First-principles data

When Y₂CaSe₄ [Fd-3m] is calculated with DFT-LDA, the theoretical bandgap is 1.93 eV.
When an Al substitutional on Ga (Al_Ga) in A15 V₃Ga (1 of 8 replaced) is calculated with DFT (PBE), the lattice parameter a is 4.789 Å, the mean dopant–neighbour distance over the 12 closest atoms is 2.672 Å and the lattice volume change on a per-atom basis is 0.163 %.